Q: What does r²SCAN+rVV10 give for KLaSnSe4 in P21?
A: The volume is 31 Å³ per atom.